DFT results

Task: estimate the r2SCAN+rVV10 result for the reaction O-H* + HfCpCl3 → O-HfCl3* + CpH (HfCpCl3 = trichloro(cyclopentadienyl)hafnium) at a full inhibitor layer of (dimethylamino)trimethylsilane (bound by SiMe3(NMe2) + H* → SiC3H9* + C2H7N; 2.8 per nm²), less one molecule per cell, on a-SiO2 with a surface OH coverage of 4.1 per nm² (lateral cell area: 1.45 nm²) (remark: not checked against measurements; one patch of a glass that a learned potential made; the slab has a lower form).
Answer: ΔE‡ relative to the separated reactants 0.71 eV, transition-state energy relative to the adsorbed state 1.46 eV, ΔETS = ETS(with inhibitor) − ETS(without inhibitor), best site on each surface 0.73 eV, reaction energy from the separated reactants to the adsorbed products -0.40 eV and E(separated products) − E(separated reactants) 0.09 eV